Simulation summary

With r²SCAN, we obtain for KIrTe2 (C2/m) an atomic volume of 28 Å^3/atom.
With PBEsol, we obtain for a Sn-on-In substitution (4-fold site) in In₂S₄Sc (Imma) (1/8 substitution) a D(E) averaged from about 0.4 eV below to about 0.4 eV above E_F of 0.342 states/eV per atom.
With r²SCAN, we obtain for the (010) facet of CaCuScSe₃ (P2₁/m) (film thickness 7.7 Å) a computed minimum direct band gap of 1.675 eV.
Calculations on the (112̄0) facet of CoIr₂Ru₂ (R3m) (film thickness 5.3 Å) with PBEsol yield an electron work function of 4.8 eV.
With r²SCAN, we obtain for Co₂FeNi (R3m) a D(E) averaged from about 0.2 eV below to about 0.2 eV above E_F of 0.734 states/eV per atom, a mean Fermi speed of 3.775 10⁵ m/s, a spin polarisation in the vicinity of the Fermi level of -64.69 % and a maximum spin magnetic moment on a single atom of 2.885 μ_B.
Calculations on the (100) facet of Sc₂SnZn₂ (P4/mbm) (film thickness 13.6 Å) with LDA yield a computed band gap E_g of 0.0 eV.
Calculations on the (10-10) surface of Ta2Ni3Ge (P63/mmc) (4.2 Å film) with PBEsol yield a computed band gap E_g of 0.0 eV.
Calculations on a neutral S-site vacancy (site 3 of 3) in P₃S₄Y₈ (C2/m) (30 atoms per supercell) with HSE06 yield a D(E) averaged from about 0.4 eV below to about 0.4 eV above E_F of 0.351 states/eV per atom.
Calculations on a Sb-on-Te substitution in CdHgMg₂Te₄ (I4̄) (1/16 substitution) with PBEsol (remark: doubtful: the moment doesn't fit the electron count, so bands are partly filled on this k-mesh) yield a total spin moment m_s of the cell of 0.773 μ_B and a maximum spin magnetic moment on a single atom of 0.184 μ_B.
With r2SCAN+rVV10, we obtain for the (001) facet of CrLa₂O₆ (C2/c) (film thickness 16.0 Å) a surface formation energy of 0.9 J m⁻².
With r2SCAN+SOC, we obtain for neutral interstitial Si in Ca₂PdPt₃Si₄ (C222) (vs. pure elements, 30 atoms/cell) (remark: doubtful: it includes the strain energy of another functional's geometry) a formation energy E_f of 2.3 eV.
Calculations on W16Ge4GaSi27 (I4mm) with HSE06 yield a D(E) averaged from about 0.4 eV below to about 0.4 eV above E_F of 0.121 states/eV per atom.